Compound	Space group	System	Method	Remark	Result
Co	Fm-3m	B step (close-packed, with a triangular microfacet) on the (111) surface, unreconstructed, one layer high, from the vicinal (553) surface with terraces 9.2 Å wide	PBEsol	such dipoles came out smaller than the few measured ones	step-edge dipole p_step per unit cell along the step (positive if the work function drops) 0.225 D
the reaction CHCC* → CCC* + H* on Si-terminated Mo5Si3(110)	-	-	optB88-vdW//rev-vdW-DF2	not checked against measurements	ΔE of reaction with adsorbates at infinite separation -0.09 eV
amorphous In-Zn-O with In:Zn = 5:1	-	O atom (bonded to 2 In and 2 Zn at 1.98 to 2.53 Å), quenched structure 6, no defects	r²SCAN with semicore states	such values missed their lab check; a learned potential made the glass	¹⁷O quadrupole coupling constant (C_Q) 2.42 MHz
initially adsorbate-free W(110) slab with O added at an areal density of 1.2 nm⁻²	-	recoil ejection of W from the surface, 0 K, 0.85 nm² cell, W kicked outward along the normal, 10 W-W and 1 W-O bonds to the surface, 1.16 Å below the topmost atom	r²SCAN molecular dynamics	not checked against measurements; the free atom's calculated spin isn't the real one's	estimated outward kinetic energy E_k retained by the tungsten atom after ejection by a recoil of 11.45 eV 0.47 eV; estimated outward kinetic energy E_k retained by the tungsten atom after ejection by a recoil of 12.84 eV 1.10 eV; estimated outward kinetic energy E_k retained by the tungsten atom after ejection by a recoil of 13.55 eV 1.08 eV; outward E_kin of WO after escape (estimate for 14.72 eV recoil) 1.98 eV
zincblende GaSb	F-43m, No. 216	interstitial H, charge state +1	r2SCAN	-	Bader partial charge q on one gallium atom lying 4.6 Å from the defect center 0.32 e
wurtzite AlN	P63mc, No. 186	Sr at the Al position, charge +2, spin 3/2, about Cs symmetry, nucleus: Sr with 5 N at 2.26 to 2.93 Å, part of the defect, 2.3 Å from the atom with the most spin	HSE06	the ground state is unsure; rough, as it's sensitive to the k-mesh; the isotropic part lacks core polarization	smallest-magnitude principal value of the ⁸⁷Sr hyperfine tensor -31.2 MHz; intermediate-magnitude principal value of the ⁸⁷Sr hyperfine tensor -38.7 MHz; ⁸⁷Sr hyperfine principal component A_zz (largest in magnitude) -41.6 MHz
SiF3 adsorbate on Rh(100)	-	-	r²SCAN+rVV10//rev-vdW-DF2	the same calculation in rev-vdW-DF2 missed its lab check	ΔE_form with HF, SiH4 and H2 gases as the energy reference -5.48 eV
a-In-W-O (In:W = 5:1) containing an H_i defect	-	average over 9 sites with 2 In around the site	HSE06	a learned potential made the glass; probably too shallow; leaves out levels buried in the valence band	position of the filled H Kohn–Sham state relative to the CBM at charge -1 -2.52 eV
amorphous In-Ga-O with In:Ga = 1:5	-	O atom (bonded to 3 Ga; 2.96 Å from the defect) at an O vacancy with one H 4.1 Å away (charge +1; as H on metal; the missing O was bonded to 3 Ga; the metals nearest to the vacant site are Ga at 2.2 Å, Ga at 2.6 Å, Ga at 2.9 Å, Ga at 3.1 Å and Ga at 3.1 Å)	r2SCAN	such values missed their lab check; a learned potential made the glass	¹⁷O quadrupole coupling constant (C_Q) 4.97 MHz; EFG asymmetry parameter η 0.28
V_P near the interface of an Al2O3 layer on the In-terminated InP(001) surface	-	4.9 Å into the InP from interface 2, the lower cation-terminated (001) face of InP against Al2O3, at a site bonded to 4 In	TASK	one site in one model; a metastable level in HSE06; the same calculation in HSE06 missed its lab check	+3/+2 trap level above the InP valence band edge 0.11 eV; +1/0 trap level above the InP valence band edge 0.88 eV; 0/-1 trap level above the InP valence band edge 0.63 eV
wet-chemical oxidation of silicon by an aqueous HCl/H2O2 mixture as modeled at the Si-Si bond of the SiHF2-SiH3 cluster	-	3 additional explicit water molecules, 1 M preassociated etchant, stepwise oxidation	ωB97M-V/C-PCM//B3LYP-D4	this method missed its lab check; the change with temperature is unreliable	base-10 logarithm of the per-bond Eyring rate in s⁻¹ at 80 °C and a pre-associated etchant concentration of 1 mol L⁻¹ -1.7
Ta2O5 (amorphous)	-	reaction Ta-O + H2S → Ta-SH + H-O of one molecule with one Ta-O bond, one scissile bond of 1.84 Å selected for a low-lying transition state, with 6 O around the target Ta and 2 Ta around the leaving O, whose other bond is at 141° to it	r²SCAN+rVV10	not checked against measurements; a learned potential made the glass; other bonds change too; the search is unsure in glasses with a metal	pre-reaction complex (PRC) formation energy from the free gas molecule and the empty glass host -0.02 eV
Hf0.5Zr0.5O2:Y,V (9.38 and 9.38 cat%, respectively) in the monoclinic P21/c phase	-	fully relaxed Hf13Zr13Y3V3O64 supercell, one special quasi-random structure	r2SCAN	not checked against measurements	average ion-clamped dielectric constant ε_∞ 4.92
a-InGaZnO4 (6.9 OH/nm²)	-	Cl atom (in Cl2Zr; bonded to Zr) of the adsorbed product of the step O-H* + O-ZrCl3* → (O)2ZrCl2* + HCl (earlier: ZrCl4 binds at O-H and loses Cl as HCl), coverage 0.86 × 10¹⁴ cm⁻²	HSE06 ΔSCF on r²SCAN+rVV10 geometries	its lab check passed, but had no case like this; one small patch, and a learned potential made the glass; the surface is metastable, as it has a lower form; the product may have lower forms	Cl 2p3/2 core ionization energy (relative to the vacuum level of the surface with no adsorbate, calibrated using one experimental peak) 202.69 eV
wurtzite ZnO	-	complex formed by a Zn vacancy defect and Si at the Zn position, charge 0, C1 symmetry, local vibrational mode: the highest of 5 found about its light atoms, mainly a stretch of O-Si	r2SCAN	further local modes may be missing	fraction of the mode's kinetic energy on one O atom 1.62 Å from the defect Si atom 0.56; fractional contribution of the defect's silicon atom to the kinetic energy of the mode 0.41; tilt of the defect Si atom's oscillation direction away from the c-axis 67 deg
Si3Ge (P-4m2) doped with oxygen to 7.5×10²⁰ cm⁻³ (2.08% of the silicon sites)	-	ordered (non-random) alloy, ordered array of neutral dopants, site adjacent to 2 Si and 2 Ge atoms, undoped-host r2SCAN cell, site point group C2v, SOC off	HSE06 on r²SCAN geometries	not checked against measurements	energy of the conduction valley at 0.33 along Γ→Z above the CBM, undoped host 0.179 eV
OH-terminated α-cristobalite SiO2(101), 4.9 single SiOH/nm²	-	reaction O-Fe(iPr-amd)* + H2 → O-FeH* + HiPr-amd (co-reactant's ligand exchange; following O-H* + Fe(iPr-amd)2 → O-Fe(iPr-amd)* + HiPr-amd; the grafted Fe is bonded to one O and one OH of the surface; iPr-amd = N,N'-diisopropylacetamidinato), in-plane supercell area 1.63 nm²	r²SCAN+rVV10	-	transition-state interatomic distance of the H–N bond made in the reaction 1.64 Å; transition-state interatomic distance of the Fe–H bond made in the reaction 1.86 Å; R(H-H) in the transition-state geometry, bond broken 0.86 Å; TS bond length of the shorter of the two Fe–N bonds that are cleaved 1.94 Å; transition-state interatomic distance of the Fe–N bond broken in the reaction, larger of two values 2.77 Å; lower bound on the TS imaginary frequency 347 cm^-1
NbP	I41md	free-standing 1.84 nm thick (100) film, 11 atomic layers	RPBE on rescaled r²SCAN geometries	this method missed its lab check on elements' work functions	workfunction ϕ 4.46 eV
hexagonal La2O3	P-3m1	N on O's site next to Si on La's site, charge +2, on the O site with 4 La at 2.37 to 2.45 Å, atom: N with 1 O at 1.54 Å, 1 Si at 1.77 Å and 2 La at 2.61 to 2.66 Å, part of the defect	PBEsol ΔSCF on r²SCAN geometries	such values missed their lab check	N 1s BE shift referenced to the nitrogen-on-oxygen defect with charge -1 3.26 eV
adsorbed HCOO on Ir(111) (cyclopentadienyl precoverage 1.9 nm⁻²)	-	slab cell with a surface area of 1.61 nm²	rev-vdW-DF2	this method missed its lab check on clean surfaces; the layer has a lower arrangement that the search missed; the clean surface's cell may differ in width	adsorption energy difference from the bare surface (positive if weaker) 0.04 eV
4H-SiC (P63mc) doped with cadmium to 3.0×10²¹ cm⁻³ (6.25% of the silicon sites)	-	ordered neutral h-site dopants, 4 C neighbors, undoped-host lattice (r2SCAN), site sym. 3m, w/o SOC	TASK on r²SCAN geometries	not checked against measurements; another form is close in energy, and other methods may prefer it; the valence band edge is ill-defined	calculated mean energy of the second-lowest minority-spin in-gap impurity band relative to the VBM 0.86 eV; calculated E_min − E_VBM of the second-lowest minority-spin in-gap impurity band 0.27 eV; calculated E_top − E_VBM of the second-lowest minority-spin impurity band in the gap 1.21 eV; filling of the second-lowest minority-spin impurity band in the gap 5 %; Cd share of the second-lowest minority-spin impurity band in the gap 22 %; neighbor-atom character around Cd of the second-lowest in-gap impurity band in the minority-spin channel 57 %
ZrO2(-111) (monoclinic, hydroxylated, bridging OH at 4.5 nm⁻²)	-	Si atom (bonded to 3 H and N, and to 2 O of the surface) of intact adsorbed trisilylamine, coverage 0.75 × 10¹⁴ cm⁻²	r²SCAN ΔSCF on r²SCAN+rVV10 geometries	not checked against measurements	Si 2p3/2 core-level shift (CLS) referenced to Si coordinated by 3 H and N in gas-phase SiH3(NSi2H6) -1.60 eV; initial-state Si 2p3/2 core-level binding-energy shift (reference: Si bonded to 3 H and N in gaseous SiH3(NSi2H6)) 0.09 eV; final-state (screening) contribution to the Si 2p3/2 core-level shift relative to Si bonded to 3 H and N in gaseous SiH3(NSi2H6) -1.69 eV
reaction in which HO2⁻ in water oxidizes the silicon–silicon bond of the Si model cluster Si(OH)3-SiH(SiH3)2	-	extra explicit H2O: 3, etchant: 1 mol/L, reaction type: multistep oxidation	ωB97M-V/C-PCM//B3LYP-D4	this method missed its lab check	overall free-energy barrier ΔG‡ (25 °C, largest climb from the reactants or any earlier minimum) 34.3 kJ mol⁻¹; log10 of the reaction rate per bond in 1/s from the Eyring equation at 25 °C with 1 M etchant 6.8
(100) surface of HfF4	-	ligand transfer F* + AlCl(CH3)2 → CH3* + AlFCl(CH3), which hands CH3 to a top Hf atom (originally bonded to 6 F; already with 2 CH3 in place of as many F), 1.52 nm² slab cell	RPBE//r²SCAN+rVV10	not checked against measurements	adsorption energy E_ads prior to reaction, with negative values for exothermic adsorption -0.15 eV; E_rxn for the most stable form of the surface found, isolated reactants to isolated products 1.45 eV
InAl3P4	P-43m, No. 215	interstitial O, chemically ordered alloy	r2SCAN	-	QTAIM charge of the O atom with the defect in the 0 charge state -1.66 e; QTAIM charge of the O atom with the defect in the -2 charge state -1.73 e
rhombohedral LaAlO3	R-3c	interstitial Ta, with the pure elements as reservoirs	rev-vdW-DF2 with HSE06 band edges	a lower state may be missing; the guest may have taken a host atom's site; an unsure finite-size correction; not checked against measurements	formation energy (E_F = E_g/2) 5.92 eV; equilibrium charge state for a mid-gap Fermi level 5 e
product complex (PC) for Pt(CH2CHCH2)2 + HBr → Pt(CH2CHCH2)Br + CH3CHCH2 (protolysis, gas phase)	-	singlet state	PW6B95-D3(BJ)//ωB97X-D3(BJ)	not checked against measurements	H_rel (298 K, separated reactants as zero) -129.8 kJ mol⁻¹
R-3c α-Ga2O3 with 1.56% Ce_Ga (Ce concentration 6.5×10²⁰ cm⁻³)	-	without spin-orbit coupling, periodic arrangement of neutral dopant atoms, undoped bulk r2SCAN cell dimensions	r2SCAN	not checked against measurements; dopant states pin the Fermi level, so the carrier count is an estimate	mean energy of the lowest majority-spin Ce f level in the conduction band (above the valence band edge) 3.97 eV; bottom of the lowest majority-spin Ce f level in the conduction band (above the valence band edge) 3.96 eV; top of the lowest majority-spin Ce f level in the conduction band (above the valence band edge) 3.97 eV; filling of the lowest majority-spin Ce f level in the conduction band 88 %; share on Ce of the lowest majority-spin Ce f level in the conduction band 97 %
OsAl	Pm-3m, No. 221	vacancy-assisted Ga migration, Al-site substitutional–vacancy pair, vacancy also on the Al site	PBEsol on r²SCAN geometries	not checked against measurements; an upper bound; activation energies built on it missed their lab check	migration energy for three-dimensional diffusion 3.86 eV; energy of the highest solute–vacancy exchange transition state above the lowest-energy solute–vacancy pair 3.36 eV
rutile SnO2	-	Mn at the Sn position, charge 0, spin 3/2, about D2h symmetry, nucleus: Sn with 6 O at 2.05 to 2.08 Å, 3.15 Å from the atom with the most spin, mean of 2 alike	DD-PBE0 on HSE06 geometries	the isotropic part lacks core polarization	a_iso(¹¹⁹Sn) -97.7 MHz; anisotropic part (A∥ − a)/2 of the ¹¹⁹Sn hyperfine interaction -3.19 MHz
the gas-phase ion-pair formation e⁻ + Hf(allyl)(NMe2)3 → Hf(allyl)(NMe2)2⁺ + NMe2⁻ + e⁻	-	-	B2GP-PLYP-D3(BJ)//ωB97X-D3(BJ)	not checked against measurements	0 K thermochemical limit for the reaction 8.50 eV
bulk diffusion of F in Mo	-	-	r2SCAN	this method missed its lab check	diffusion barrier of interstitial F 0.22 eV